DFT results

rVV10 predicts that C<sub>20</sub>H<sub>10</sub>N<sub>4</sub>S<sub>2</sub> (P-1) (at 1 gigapascals) has a minimum optical phonon frequency ω<sub>min</sub> at the Γ point (imaginary modes negative) of 27.26 cm^-1.
DFT-PBEsol predicts that Be<sub>4</sub>MgTe<sub>5</sub> (I-4m2) has a bulk modulus B<sub>0</sub> of 54 GPa.